Cu₂PbGeS₄ (space group I4̄), (001) in-plane biaxial strain of +2.4%, no out-of-plane cell relaxation | r2SCAN | mean nearest-neighbour (NN) spacing 2.383 Å | minimum distance from Cu to its nearest neighbors 2.356 Å | maximum first-shell Cu–neighbour separation r_max 2.430 Å